DFT results

1. Si(nPr)(OMe)3 adsorbed on amorphous SiO2 with 2.1 OSiMe3 and 2.1 OH per nm², coverage 0.69 per nm², intact: r2SCAN+rVV10 (remark: one small patch, and a learned potential made the glass; the surface is metastable, as it has a lower form) min. d(H···O), H-bond with surface O-H as the donor 1.73 Å, maximum change in Si–O bond length upon adsorption 0.024 Å, maximum change in C–O bond length upon adsorption 0.011 Å